First-principles data

According to r2SCAN+rVV10, a film of Y3Ge5(001) [Fdd2] on LaYO3(100) [Pnma] has a d_min (film–substrate) of 1.89 angstrom and an interface dipole barrier of 1.53 eV.